DFT results

- Zn₀.₂₅Mg₀.₇₅S₀.₉₃₇₅Te₀.₀₆₂₅/magnesium sulfide interface, strained to GaAs (001): HSE06 with spin–orbit coupling CBO (MgS relative to Zn₀.₂₅Mg₀.₇₅S₀.₉₃₇₅Te₀.₀₆₂₅) 0.203 eV, VBO (Zn₀.₂₅Mg₀.₇₅S₀.₉₃₇₅Te₀.₀₆₂₅ relative to MgS) 0.934 eV, calculated Eg(Zn₀.₂₅Mg₀.₇₅S₀.₉₃₇₅Te₀.₀₆₂₅) 3.397 eV, calculated Eg(MgS) 4.534 eV
- beryllium (0001)/β-gallia-structured gallium oxide (010) interface: r2SCAN+rVV10 (remark: this method failed its lab check) ideal work of separation 2.08 J/m2, metal–substrate work of adhesion Wa (not exceeding 2σ_metal) 2.08 J/m2, wetting angle θ 88 degrees
- C2/m TaSb2(001) on Fm-3m PtSn2(110): r2SCAN+rVV10 ideal work of separation 1.94 J/m2, shortest interatomic distance across the interface 2.71 Å, work function difference (TaSb₂ minus PtSn₂) -0.68 eV
- alumina with a crystalline Cu₃Ni overlayer, interfacial oxygen 4.5 nm⁻²: DFT-r2SCAN (remark: a learned potential made the glass; this method failed its lab check) effective work function of the metal on the dielectric 6.242 eV